DFT results

* monoclinic NiTeO4 (P21/c): r²SCAN+U smallest supercell area matching sapphire(0001) to within 2% 169 Å², misfit strain for the best simple match to sapphire(0001) 10.9 %